ordered Mg1.5Hg0.5OS in C2 by r²SCANh -> calculated band gap 2.2 eV
SrZrPI(11-20) in R3m, 8.1 Å film by HSE06 hybrid DFT -> calculated band gap 0.3 eV
Co2NiGa3(110) in P4/mmm, 3.9 Å film by r2SCAN meta-GGA -> calculated band gap 0.0 eV
ordered In0.5Al0.5P0.5As0.5(100) in Pmn21, 8.2 Å film by HSE06@PBE -> calculated band gap 2.1 eV
AlGaSi2O6 in P31m by r2SCAN meta-GGA -> calculated band gap 4.8 eV
HfCr3C2N2 in P-1 by HSEsol -> calculated band gap 0.0 eV
LaCoAl in P21/c by HSE12 -> calculated band gap 0.0 eV
LaIrGa3(100) in I4mm, 8.6 Å film by SCAN+rVV10 -> calculated band gap 0.0 eV